First-principles data

band alignment in G0W0 (on r²SCAN's bands) gives wolframite-type zinc tungstate(0 1 0) surface an ionization energy (G0W0) of 8.23 eV and an E$_{vac}$ − E$_{CBM}$ (G0W0, most stable face) of 3.73 eV. band alignment in G0W0 (on r²SCAN's bands) gives CsSb$_4$O$_6$Cl(0001) surface [No. 191] an ionization energy (G0W0) of 7.16 eV and an E$_{vac}$ − E$_{CBM}$ (G0W0, most stable face) of 2.37 eV.